Calculated properties

## substitutional C on the Si site near the Al2O3/4H-SiC(0001) interface, 3.4 Å into 4H-SiC from interface 1 (Si face, (0001), 4H-SiC/Al2O3), site bonded to 4 C
HSE06 results
remark: one site in one model
net spin moment (charge state 0): 0.00 μB
length of the C atom's shortest bond, to C (charge state 0): 1.660 Å
intrinsic atomic orbital (IAO) charge of the C atom (charge state 0): 0.10 e

## bare Cu(111) slab, C atom (bonded to H, C and Co, and to 3 Cu of the surface) of intact adsorbed dicobalt hexacarbonyl tert-butylacetylene, at a coverage of 0.67/nm²
RPBE ΔSCF on r2SCAN+rVV10 geometries results
remark: not checked against measurements; partly dissociated, with a bond stretched by over 18%
core-level C 1s binding-energy shift (relative to C bonded to H, C and 2 Co in gaseous CCTBA, after adding the adsorbate-free surface's work function): -2.04 eV

## a free-standing (001) film of 6 cation layers cut from polar orthorhombic (Pca21) ZrO2, polar axis c, 1×2 cell, with 2 × (OH⁻ added on the positive face and H⁺ added on the negative face), doped with 2 Gd for Zr and 1 O vacancy per 53 Å² cell, dopants in the outermost cation layer at the polarization's positive face
one-shot HSE06 on r2SCAN+rVV10 orbitals and geometries results
remark: not checked against measurements; includes a lasting rearrangement of the host
solution energy (taking up bixbyite Gd2O3 and giving off monoclinic ZrO2): -0.311 eV per Gd

## OH/H-terminated AlN(10-10) (one OH per surface Al, one H per surface N), reaction O-H* + TiCl4 → O-TiCl3* + HCl (first ligand exchange), computational cell spanning 0.93 nm^2
HSE06-D3(BJ)//r2SCAN+rVV10 results
remark: not checked against measurements; other bonds change too
reaction energy (from the separated reactants to the separated products): -1.05 eV
reaction energy (from the separated reactants to the adsorbed products, before desorption): -1.43 eV
desorption energy of the gaseous product: 0.39 eV

## a free-standing (112) film of 8 cation layers cut from tetragonal (P42/nmc) Hf0.5Zr0.5O2, indexed on a 3.6 × 3.6 × 5.2 Å cell, Hf and Zr in alternate planes, with 3 × (O added as a peroxide) on each face per 37 Å² cell
r2SCAN+rVV10 results
remark: not checked against measurements
magnitude of the difference between its faces' vacuum levels: 0.17 eV

## BaF2 (space group #225), fluorite structure, uniaxial tension along [100], all other stress components relaxed
r2SCAN results
remark: past the first instability in r2SCAN
transverse strain (along [010], at 47.5% tensile strain): -3.8 %
transverse strain (along [010], at 50% tensile strain): -3.2 %
transverse strain (along [010], at 52.5% tensile strain): -2.6 %
transverse strain (along [010], at 55% tensile strain): -1.8 %
transverse strain (along [010], at 57.5% tensile strain): -0.9 %

## MgZnSe2 (space group #115), phosphorus substituting for magnesium (P_Mg), ordered compound, μi set to the pure elements
HSE06 results
remark: not checked against measurements
formation energy with Fermi level at valence band top (charge -1): 7.39 eV

## otherwise H-covered Si(110), reaction Ge2H5* + H* → GeH2* + GeH4(g) (elimination from an adsorbed fragment; the group's GeH3 leaves with the other site's H, and its Ge atom bonds to that site) at two bonded surface atoms (Ge-Ge2H5 and Ge-H), 1.25 nm² cell
HSE06-D3(BJ)//r2SCAN+rVV10 results
remark: not checked against measurements
reaction energy (to the separated products): 1.89 eV
reaction energy (to the adsorbed products, before desorption): 1.64 eV
desorption energy of the gaseous product: 0.24 eV

## clean (110) facet of NiAl, ordered monolayer of the phosphonic acid C12H27O3P (R-PO(OH)2 → RPO3* + H2, R = dodecyl), grafting density 3.46 molecules/nm², 2 per simulation cell
rev-vdW-DF2 results
remark: this kind of calculation missed its lab check; such tilts were far too large; the molecules pull a cation off the surface, and may etch it
mean tilt of the tails from the surface normal: 54.5 degrees

## amorphous oxide of Ga and Zn in the atomic ratio 2:1, O atom (bonded to 2 Ga and 1 Zn; 3.29 Å from the defect) at an O vacancy (charge 0; the missing O was bonded to 2 Ga and 1 Zn; nearest metals Zn at 1.5 Å, Ga at 1.6 Å, Ga at 1.8 Å, Ga at 3.1 Å and Ga at 3.3 Å)
r2SCAN results
remark: not checked against measurements; a learned potential made the glass; with the core hole its sign may differ
initial-state O 1s binding-energy shift (relative to its element's mean in the defect-free film): 0.00 eV
initial-state O 1s binding-energy shift (relative to the same atom without the defect): -0.04 eV

## gas-phase abstraction SiH(N(CH3)2)3 + O → SiH(N(CH2)(CH3))(N(CH3)2)2 + OH
r2SCAN-D4//ωB97X-D3(BJ) results
remark: the same calculation in ωB97M-V missed its lab check on activation energies
activation enthalpy at 298 K (from separated reactants, triplet path): -41.1 kJ/mol

## aminated monoclinic HfO2(001) slab with 3.8 NH2 and 3.8 OH per nm², both in bridge sites, Cl atom (bonded to Hf of the surface; accepting an H bond from N, accepting an H bond from O) of reacted HCl (split into Cl (on Hf) and H (on O)), at a coverage of 0.95/nm²
r2SCAN+rVV10 results
remark: the surface is metastable, as it has a lower form; other products may be lower
bond length Cl-Hf (to the surface): 2.61 Å
hydrogen-bond length from H to its acceptor (accepted from O): 2.25 Å
hydrogen-bond length from H to its acceptor (accepted from N): 2.40 Å
height above the adsorbate-free surface's top heavy atom: 1.2 Å

## Hf0.5Zr0.5O2 + 6.25 at.% Al + 6.25 at.% Ta (cation basis), orthorhombic Pbca, antipolar, -2% biaxial strain relative to the polar phase's (001) plane, lowest-energy orientation for this phase, one Hf14Zr14Al2Ta2O64 SQS cell
r2SCAN+rVV10 results
effective coordination number of Al: 5.1
mean bond length of Al: 1.953 Å
effective coordination number of Hf: 6.8
mean bond length of Hf: 2.134 Å
effective coordination number of Zr: 6.7
mean bond length of Zr: 2.144 Å

## reaction (MeCp)* → cyclo[C(CH2)CHCHCHCH]* + H* on Si-terminated HfSi(210) (axes b < c < a)
rev-vdW-DF2 results
C-H distance in the transition state (breaking bond): 1.70 Å
magnitude of the transition state's imaginary frequency (rigid slab): 953 cm-1
net Bader charge on the adsorbate in the transition state: -1.04 e
zero-point correction to the forward barrier: -0.17 eV

## the aqueous oxidation of the Si-Si bond of Si(SiH3)3-SiH3 (a cluster model of silicon) by H2SO5, 3 further explicit waters, etchant at 1 mol/L, its parts already together, one-step oxidation
LC-ωPBE-D3(BJ)/SMD//B3LYP-D4 results
remark: this method missed its lab check
Gibbs energy barrier at 25 °C (largest rise from the reactants or any minimum reached first): 146.7 kJ/mol
log10 of the Eyring rate per bond in s⁻¹ (25 °C, 1 mol/L of preassociated etchant): -12.9

## AlAs, vacancy–tellurium complex (Vac_Al–Te_As), ground-state structure at each charge state q
HSE06 results
remark: not checked against measurements
relaxation volume (charge -1, Fermi level at the valence band top): -0.9 Å³
relaxation volume (charge -1, Fermi level at the conduction band bottom): 2.5 Å³
slope of the formation energy with tensile biaxial strain in the (001) plane (charge -1, Fermi level at the valence band top, minimum over orientations): -4 meV/%
slope of the formation energy with tensile biaxial strain in the (001) plane (charge -1, Fermi level at the valence band top, maximum over orientations): 9 meV/%
slope of the formation energy with tensile strain under uniaxial stress along [110] (charge -1, Fermi level at the valence band top, minimum over orientations): -23 meV/%
slope of the formation energy with tensile strain under uniaxial stress along [110] (charge -1, Fermi level at the valence band top, maximum over orientations): 18 meV/%

## Al(CH3)2Cl* → Al(CH3)2* + Cl* on Al/Ir-terminated IrAl(110) with 2.9 preadsorbed PF3 per nm², periodic surface cell of 1.02 square nanometres
harmonic transition-state theory on r2SCAN+rVV10//rev-vdW-DF2 results
remark: the same calculation in rev-vdW-DF2 missed its lab check on clean surfaces' barriers; no saddle was found on the path; may be too fast, as any rise to the separated fragments isn't counted
log10 of the reaction probability per collision from the gas (300 °C, if the layer doesn't block it): 0.0

## the transition state of the gas-phase protolysis TaHCp2(OH)2 + H2O → TaCp2(OH)3 + H2, singlet path
ωB97X-D3(BJ) results
magnitude of the imaginary frequency: 1100 cm-1
Ta-H distance (additional bond between the two reactants): 2.05 Å
Ta-H Mayer bond order (additional bond between the two reactants): 0.20
total Hirshfeld charge on the first reactant's atoms: 0.08 e

## ZnO, magnesium–lithium complex (Mg_Zn–Li_Zn), charge 0, spin 1/2, about Cs symmetry, nucleus: Zn with 4 O at 1.93 to 2.02 Å, 2.02 Å from the atom with the most spin
HSE06 results
remark: the isotropic part lacks core polarization
isotropic ⁶⁷Zn hyperfine coupling a: -19.6 MHz
axial ⁶⁷Zn hyperfine coupling b (A∥ = a + 2b): 2.45 MHz

## β-Si3N4(0001) with 6.0 NH2 and 6.0 NH per nm², band of the antisymmetric Mo-F stretch of F bonded to Mo (mixed with the torsion of NH2 bonded to Si; one mode per cell) at the reacting site after the step N-MoF5* + NH3 → N-MoF4(NH2)* + HF (earlier: MoF6 binds at N-H and loses F as HF; one surface proton had also moved), 1.5 nm² cell
r2SCAN+rVV10 results
remark: the product may have lower forms; less sure, as it couples to atoms that were held
share of the named motion in the band: 63 %

## Au_2 on F-terminated TiN(111), F filling every site of the next N layer, before reaction with the surface
r2SCAN+rVV10 results
remark: this method missed its lab check; an idealized termination
energy of the heaped or upright form less the flat-lying form: -0.10 eV

## amorphous-phase GeSe, reaction Ge-Ge + H2 → Ge-H + H-Ge of one molecule with one Ge-Ge bond, for the bond with the lowest-energy transition state found
PBE0-D3(BJ) on r2SCAN+rVV10 geometries results
remark: barely checked against measurements; a learned potential made the glass; probably about 0.2 eV too low, to judge by coupled cluster on molecules
activation barrier (from the molecule's lowest state beside the bond): 0.22 eV

## GaN, strontium substituting for gallium (Sr_Ga), charge 0, spin 1/2, about Cs symmetry, nucleus: N with 4 Ga at 1.92 to 1.96 Å, 2.82 Å from the atom with the most spin, mean of 2 alike
PBEsol on HSE06 geometries results
isotropic ¹⁴N hyperfine coupling a: 2.18 MHz
axial ¹⁴N hyperfine coupling b (A∥ = a + 2b): 3.05 MHz
quadrupole coupling eQVzz/h of ¹⁴N: 0.22 MHz
net spin on the atom (in its Voronoi cell): 0.057 electrons

## bilayer of WSiGeN4 (N-Si-N-W-N-Ge-N from the bottom) sliding from AbBcBbA BcCaCcB to AbBcBbA CaAbAaC stacking, site letters run upward through the stack, cations lowercase and anions uppercase
r2SCAN+rVV10 results
lattice constant (fixed at the lone layer's): 2.945 Å

## rutile TiO2 (space group #136), iron substituting for titanium (Fe_Ti), total spin moment of 4 μB in the +2 charge state and 3 μB in the +1 charge state
HISS + one-dimensional multiphonon theory with HSE06 coupling results
remark: one charge is never the lowest (negative U); the spin is unsure; a lower electronic state was found; the carrier changes its orbital on the way; depends on the cell's size; the host also self-traps holes; from an extrapolated curve; near or past the s-wave limit, so it only shows fast capture; such values missed their lab check badly, and real capture can be far faster
direct multiphonon capture cross-section at 300 K (hole capture at charge +1): 9.4e-14 cm²

## reaction CO* → C* + O* on Si-terminated tetragonal WSi2(112) precovered with 14.5 Si per nm², periodic surface cell of 1.24 square nanometres
harmonic transition-state theory on RPBE//rev-vdW-DF2 results
remark: the surface itself rearranges; the search may have missed a lower arrangement of the layer
log10 of the forward rate constant in s⁻¹ (200 °C): 9.1
log10 of the forward rate constant in s⁻¹ (300 °C): 9.8
log10 of the forward rate constant in s⁻¹ (400 °C): 10.3
log10 of the reaction probability per collision from the gas (300 °C): -3.0

## dissociation of adsorbed CH2CHCH2O into adsorbed CH2CHCH2 and O on Ni(111)
RPBE//rev-vdW-DF2 results
activation barrier from the adsorbed reactant: 0.50 eV

## Co impurity at the fcc Rh Σ9 (221)[1-10] symmetric tilt GB, substitutional (Rh replaced), solute loading 4.62 atoms per nm²
LDA results
magnetic moment of the Co solute: 1.39 μB

## c-In2O3, molybdenum–aluminum complex (Mo_In–Al_In), ground-state structure at each charge state q
r2SCAN results
remark: the supercell may bias an open shell's anisotropy; not checked against measurements
slope of the formation energy with tensile biaxial strain in the (001) plane (charge +1, Fermi level at the valence band top, minimum over orientations): 155 meV/%
slope of the formation energy with tensile biaxial strain in the (001) plane (charge +1, Fermi level at the valence band top, maximum over orientations): 175 meV/%
slope of the formation energy with tensile strain under uniaxial stress along [110] (charge +1, Fermi level at the valence band top, minimum over orientations): 41 meV/%
slope of the formation energy with tensile strain under uniaxial stress along [110] (charge +1, Fermi level at the valence band top, maximum over orientations): 77 meV/%

## In dangling bond with two As and two O back-bonds close to the interface between Al2O3 and the In-terminated InAs(001) surface, 1.0 Å into the InAs from interface 1, the upper cation-terminated (001) face of InAs against Al2O3, total charge 0, reaction: In-H → bare In + H in a nearby bond
HSE06 results
remark: one path at one site in one model; the atom ends bonded to another, not bare; the bonds that change differ from those named; an end point may not be fully relaxed; more than one step, with one saddle converged; HSE06 and r2SCAN have different tops; not checked against measurements
reverse barrier: 0.89 eV

## NbB2 (space group #191), nickel diffusing by the vacancy mechanism, substituting for Nb, as a complex with a vacant Nb site
optB86b-vdW on r2SCAN geometries results
remark: not checked against measurements
solute-vacancy binding energy (positive if they attract): -0.02 eV

## aqueous equilibrium [Ce(H2O)8]³⁺ + C2F3O2⁻ ⇌ [Ce(C2F3O2)(H2O)8]²⁺, ligand, in any protonation state: trifluoroacetate
r2SCAN-D4/SMD//B3LYP-D4 with 12 explicit outer waters results
remark: the same calculation in ωB97M-V/SMD missed its lab check; the method's mean absolute error on like measurements is 2.9 log units; Ce's f orbital was held fixed, which can move it by several kJ/mol
log10 of the binding constant at 25 °C: 4.0